First-principles data

TiV3N2 (Imma) by PET-OMAD-S (machine-learned potential) (remark: doubtful: the cell and its end members may not have kept one structure) -> energy of mixing from Ti2N and V2N in the P42/mnm structure 17.37 meV/atom